bare (111)-oriented platinum surface, C atom (in C6H5CoO; bonded to O and Co, and to Pt of the surface) of the adsorbed product of the step CoCp(CO)2 → Co(C5H5)(CO)* + CO*, coverage 0.94 per nm²
functional: r²SCAN+rVV10
remark: not fully relaxed in its magnetic state; the product may have lower forms
C–O bond length: 1.17 angstrom
C–Co bond length: 1.87 angstrom
r(C_ads–Pt_surf): 1.98 angstrom
vertical offset Δz from the highest non-H atom of the pre-adsorption surface: 2.1 angstrom

cobalt aluminide in Pm3̄m, no. 221, under a constant hydrostatic pressure of 4 GPa, in tension along [111], other stresses relaxed, stress and strain counted from the hydrostatic state
functional: RPBE
remark: not checked against measurements
ideal tensile strength σ_ideal at the first Cauchy stress maximum: 28.6 GPa
ε_eng at peak tensile stress: 25 %

interstitial Co in amorphous LaAlO₃, charge +2, mean over cells
functional: PBEsol on r²SCAN geometries
remark: not checked against measurements; a learned potential made the glass; a lower path may be missing
diffusion barrier for 10 Å of travel starting at the global-minimum site: 1.98 eV

one Br atom on free-standing graphene with a four-atom hole (one C and its three neighbours) whose 6 rim atoms each carry one H
functional: HSE06-D3(BJ) on r²SCAN+rVV10 geometries
remark: barely checked against measurements
energy required to remove the atom from its most stable site to the free-atom state: 1.18 eV
deepest-site energy with respect to half a Br₂ molecule: -0.03 eV
deepest-site energy referenced to an adatom on the defect-free sheet: -0.60 eV